r2SCAN meta-GGA gives tetragonal MgFeRh4Ga2 (P4/mmm) a colour CIELAB (L*) of 78, a colour CIELAB (a*) of 1, a colour CIELAB (b*) of 0.00 and a colour CIELAB (C*) of 1. r2SCAN meta-GGA predicts that tetragonal NbRh5Zn2 (I4/mmm) has a colour CIELAB (L*) of 84, a colour CIELAB (a*) of 1, a colour CIELAB (b*) of 0.00 and a colour CIELAB (C*) of 1. r2SCAN meta-GGA gives VPd3Pt2 (Cmmm) a colour CIELAB (L*) of 86, a colour CIELAB (a*) of 0.00, a colour CIELAB (b*) of 0.00 and a colour CIELAB (C*) of 0.00. r2SCAN meta-GGA gives VPt7 (I4/mmm) a colour CIELAB (L*) of 87, a colour CIELAB (a*) of 1, a colour CIELAB (b*) of 2 and a colour CIELAB (C*) of 2.